Compound, Symmetry, System, Method, Remark, Result
SrPb, Cmcm, "r2SCAN structure, axes c < a < b", LAK, -, "specific Sharvin conductance, (111) plane 0.234 ×10¹⁵ S/m²"
rhombohedral Sb2Te3, R-3m, interstitial As, r2SCAN+rVV10 with HSE06 band edges, a further charge may be stable; a lower state may be missing; this method missed its lab check, upper limit of the stable charge-state range 0.00 e; lower limit of the stable charge states -1 e
the reaction cyclo[C(CHCH2)CCCHCH]* + O* → cyclo[C(CHCH)CCCHCH]* + OH* on Ru(10-15), -, -, optB88-vdW//rev-vdW-DF2, the same calculation in rev-vdW-DF2 missed its lab check, activation energy relative to the separately adsorbed reactants 1.51 eV
neutral Zn atom interacting with a neutral Xe atom in vacuum, -, most stable electronic state found within the spin-unrestricted approach, scalar-relativistic r2SCAN, -, mean-square total spin ⟨S²⟩ at a distance of 1.3 Å 0.00; mean-square total spin ⟨S²⟩ at a distance of 1.4 Å 0.00; mean-square total spin ⟨S²⟩ at a distance of 1.5 Å 0.00; mean-square total spin ⟨S²⟩ at a distance of 1.6 Å 0.00; mean-square total spin ⟨S²⟩ at a distance of 1.8 Å 0.00; mean-square total spin ⟨S²⟩ at a distance of 2 Å 0.00
aqueous oxidation of the Si-H bond of Si-H on the dimer of a nine-atom cage cut from Si(100) and capped with H (a cluster model of silicon) by H2O2, -, "3 additional explicit water molecules, 1 M etchant, stepwise oxidation", B3LYP-D4/C-PCM, this method missed its lab check, increase in Gibbs energy at 25 °C across the pair of points setting the barrier in ωB97M-V 134.0 kJ/mol
the reaction cyclo[CH(SiH2)CHCHCHCH]* → cyclo[CH(SiH)CHCHCHCH]* + H* on Ni/Si-terminated NiSi(111), -, -, optB88-vdW//rev-vdW-DF2, "the same calculation in rev-vdW-DF2 missed its lab check; the surface itself rearranges; a lower path, on which other bonds change too, may exist", activation energy from the adsorbed reactant 0.56 eV
AlN(0001) with 75% of the surface Al atoms bearing NH2 and 25% bearing NH3, -, "reaction NH2* + Hacac → acac* + NH3 (Hacac = acetylacetone (enol)), A = 1.00 nm² per cell", HSE06-D3(BJ)//r2SCAN+rVV10, "r2SCAN+rVV10 missed its lab check on barriers; from a constrained structure, not a true saddle; the polar slab has an unscreened field", reaction barrier from the adsorbed state 3.78 eV; TS energy relative to separated reactants 3.20 eV
"amorphous Si3N4 film surface with NH2 and NH site densities of 4.3 and 4.3 nm⁻², respectively", -, "reaction N-H* + MoCl5 → N-MoCl4* + HCl at a full inhibitor layer of benzotriazole (bound by benzotriazole + NH2* → C6H4N3* + NH3; 3.4 per nm²), cell footprint 1.16 nm², gas pressure set to 10 Pa", transition-state theory on optB88-vdW//r2SCAN+rVV10, not checked against measurements; a higher saddle may lie on the way; an unconfirmed saddle; its edge-sharing tetrahedra may be unusually reactive; one patch of a glass that a learned potential made; other bonds change too; the by-product is still bonded; the slab has a lower form; with estimated vibrations, "log10 of the site-normalized net reaction rate in s⁻¹ at 250 °C, with competing channels neglected -18.6; log10 of the site-normalized net reaction rate in s⁻¹ at 400 °C, with competing channels neglected -14.9; log10 of the site-normalized net reaction rate in s⁻¹ at 550 °C, with competing channels neglected -12.6"
AlH3I/θ-CuAl2(001) (Al-terminated), -, -, optB88-vdW//rev-vdW-DF2, the same calculation in rev-vdW-DF2 missed its lab check, "formation energy, ΔE_form, using solid Al, HI gas and H2 gas as references -2.56 eV"
"W/o-Hf0.5Zr0.5O2/W stack in short circuit ((001)-oriented Pca2_1 film, (110)-oriented metal)", -, "8 cation planes thick, ordered alloy, bcc W strained to fit the film, abrupt single-domain model, polarization counted from cubic fluorite, with 1/2 O added and 1/2 H added for each outermost cation at its top interface, polarized away from the top interface", RPBE on r2SCAN+rVV10 geometries, the same calculation in HSE06 missed its lab check, electron barrier Φ_e at the interface with negative bound polarization charge 1.47 eV; Schottky barrier for electrons Φ_Bn (P toward the contact) 1.68 eV; hole Schottky barrier height with polarization pointing away from the interface 2.69 eV; Schottky barrier for holes Φ_Bp (P toward the contact) 2.48 eV
bare Cu(111), -, "TaCl5 adsorbed, 0.88 nm² cell", r2SCAN+rVV10, -, "adsorption energy of the intact molecule, negative when bound -1.61 eV"
a-In-Ga-Zn-O (In:Ga:Zn = 1:4:1) containing an H_i defect, -, "simulation cell of 174 atoms, sample ID 8", DD-PBE0 + transition-state theory with r2SCAN prefactors, "a learned potential made the glass; the activation energy is too high, to judge by measurements", "activation energy of diffusion for the defect in the +1 charge state, 100–400 °C 1.49 eV; log₁₀(D₀ / cm² s⁻¹) for charge state +1, 100–400 °C -0.4"
dissociative electron attachment to gas-phase TaO(OH) yielding Ta(OH)⁻ + O, -, -, r2SCAN-D4//ωB97X-D3(BJ), not checked against measurements, 0 K thermochemical threshold energy 7.84 eV
"substrate-free ZrO2 film with a thickness of 12 cation layers, cut parallel to the (010) plane of the polar Pca21 crystal", -, "uncapped clean surfaces, c-axis polar", one-shot HSE06 on r2SCAN+rVV10 orbitals and geometries, not checked against measurements, surface energy per unit area (mean of both faces) 1.75 J m⁻²; total energy relative to the bulk m-phase (P21/c) 306.2 meV per cation; E(parent bulk) − E(monoclinic P21/c bulk) 62.4 meV per cation
gaseous SeH(NCO), -, name: hydrido(isocyanato)selenium, binary-encounter-Bethe (BEB) theory on Hartree-Fock orbitals with an ωB97M-V threshold, not checked against measurements, maximum total electron-impact ionization cross section 8.14 Å²; E(σ_max) for electron-impact ionization 78 eV
"Si on the Hf sublattice at the 180° domain boundary on (010) in polar orthorhombic HfO2 (Pca2_1, No. 29)", -, "with the tetragonal pattern kept and the polar layers in register, at -1% biaxial strain across the polar axis, charge 0, defect at (0, 0, 0) of the non-polar parent's cell, one defect per 53 Å² of wall", r2SCAN+rVV10, "not checked against measurements; the wall slides freely from some places; the wall is held partway through a step, so it depends on the defects' spacing", "binding energy between defect and domain wall, E_b > 0 for attraction 0.795 eV"
clean Si(111)-2×2 with adatoms, -, "reaction SiH3CH3(g) → SiH3* + CH3* (dissociative adsorption; SiH3 goes to the Si rest atom and CH3 to the Si adatom) at an adatom and the nearest rest atom (bare Si and bare Si), 1.54 nm² cell", transition-state theory on HSE06-D3(BJ)//r2SCAN+rVV10, r2SCAN+rVV10 missed its lab check on barriers, "log10 of the pseudo-first-order rate constant (s⁻¹) for reaction of a free site with the gas at 1 Torr and 400 °C -3.8; log10 of the pseudo-first-order rate constant (s⁻¹) for reaction of a free site with the gas at 1 Torr and 600 °C -2.5; log10 of the pseudo-first-order rate constant (s⁻¹) for reaction of a free site with the gas at 1 Torr and 800 °C -1.7; log10 of the pseudo-first-order rate constant (s⁻¹) for reaction of a free site with the gas at 1 Torr and 1000 °C -1.1; log10 k for the surface reaction of the adsorbed reactant (k in s⁻¹, 400 °C) 2.2; log10 k for the surface reaction of the adsorbed reactant (k in s⁻¹, 600 °C) 4.1"
a-In–Ga–Zn–O with cation ratio In:Ga:Zn = 1:1:2, -, "O vacancy holding one H (charge 0; as H on metal; the missing O was bonded to 1 Ga and 2 Zn; nearest metals Ga at 1.8 Å, Zn at 2.1 Å, Zn at 2.7 Å, Zn at 2.8 Å and Zn at 3.7 Å)", HSE, not checked against measurements; a learned potential made the glass; it may ionize in a larger cell, energy above the average of the two neighbouring charge states (positive values indicate a form that is never stable) 0.61 eV
α-Al2O3, R-3c, "vacancy–H complex (Vac_Al–H_i), charge -2, C1 symmetry, atom: the defect's H, with 1 O as neighbours", r²SCAN, -, "Einstein frequency along the stiffest axis (all other atoms fixed) 3281 cm^-1; Einstein wavenumber along the intermediate principal axis (all other atoms fixed) 1020 cm^-1; ν̃_E (softest axis, all other atoms fixed) 849 cm^-1"
In on W's site in free-standing monolayer 2H-WSe2, -, -, r2SCAN+rVV10 + spin-orbit coupling, such values missed their lab check, double acceptor level (-/2-) above E_v 1.64 eV; double acceptor level (-/2-) below E_c -0.23 eV; absolute (-1/-2) transition level (vacuum level = 0) -3.45 eV
vacancy–substitutional complex V_Se–Hf_Mo in a freestanding 2H-MoSe2 sheet, -, -, HSE, -, ground-state charge for electron chemical potential at midgap -1 e; largest stable q (signed) 0.00 e; lower limit of the stable charge-state range -2 e
equilibrium [BiF3(H2O)2](aq) + F⁻(aq) ⇌ [BiF4(H2O)]⁻(aq) + H2O, -, -, r2SCAN-D4/SMD//B3LYP-D4 with no outer waters, the same calculation in ωB97M-V/SMD missed its lab check; the method's mean absolute error on like measurements is 8.8 log units, decadic logarithm of the complexation constant at 25 °C 13.3
a-In–Ga–Zn–O with cation ratio In:Ga:Zn = 5:1:3, -, "O atom (bonded to 2 In, 1 Ga and 1 Zn; 3.61 Å from the defect) at interstitial H (charge -1; as a hydroxyl; nearest metals Zn at 2.3 Å, Zn at 2.6 Å, Zn at 2.6 Å, In at 2.7 Å and Ga at 3.0 Å)", r²SCAN, "not checked against measurements; a learned potential made the glass; it may ionize in a larger cell; metals trap two of the electrons, and in HSE06 such forms are almost never as stable as charge +1; without the cell's charged background, about 0.2 eV higher per unit of positive charge; with the core hole its sign may differ", initial-state O 1s core-level binding energy shift relative to the O average in the defect-free film 0.91 eV; defect-induced initial-state shift in the O 1s binding energy of the same atom -0.26 eV
Si dangling bond (three O back bonds) near the SiO2/Si(001) interface (model 2), -, "2.6 Å into the amorphous SiO2 from interface 1, total charge 0, reaction: Si-H + HCl → Si-Cl + H2", HISS, one path at one site in one model; not checked against measurements, initial-state energy relative to the isolated neutral passivated site and gas-phase HCl 0.13 eV; transition-state energy relative to the isolated neutral passivated site and gas-phase HCl 2.19 eV; E_FS relative to isolated neutral passivated site + HCl(g) -0.31 eV; energy of the separated products relative to the separated reactants -0.34 eV